{"formula": "orthorhombic FeMnSi8", "sg": "Cmmm, no. 65", "xc": "BEEF-vdW", "remark": "doubtful", "net spin moment [μB per atom]": 0.07}